At the GGA-PBEsol level, Mo4W5 (I4/mmm) (ε_biax = -2% in the (100) plane) (remark: without LO-TO splitting) shows a highest zone-center phonon frequency of 263 cm⁻¹.

At the MS-B86bl level, ErFe2Si2 (I4/mmm) shows a net magnetic moment of 0.82 μB per atom.

At the SevenNet-0 (machine-learned potential) level, Ga4Ta3V (Cm) shows a highest zone-centre vibration of the computed cell of 260.8 cm⁻¹.

According to PBEsol+DMFT, Ir2VZn (P4/mmm) has a largest lasting moment of a d shell in the paramagnet of 0.274 μB, a largest instantaneous moment of a d shell of 1.814 μB and a mass enhancement of the quasiparticles of 1.190.

At the r²SCAN level, CLu3Mg (Pm-3m) (remark: without LO-TO splitting) shows a highest zone-center phonon frequency of 310 cm⁻¹.

At the HISS level, Mn2Sb2Sr (P-3m1) (ε_biax = -2% in the (0001) plane) (remark: not the ground state; doubtful: it relaxed to a cell whose proportions differ from the given one's by over 8%) shows a net magnetic moment of 2.00 μB per atom.

At the DSH+SOC level, BaSrSn2N4 (I-4) (-1% uniaxial strain along [110]) shows a calculated band gap of 2.69 eV.

At the r²SCAN level, GeMg4S3Se2 (Cm) shows a volume of 19.3 Å³ per atom.